Simulation summary

MgHfCoGa (F-43m) (on the lattice of MgHfRhGa) was studied in vdW-DF2, where its density of states within about 0.2 eV of the Fermi energy equals 0.702 states/eV per atom, its mean carrier speed at the Fermi energy equals 3.144 10⁵ m/s, its spin polarisation of the electronic states near the Fermi level equals -42.96 % and its highest spin magnetic moment among all atomic sites equals 1.077 μ_B.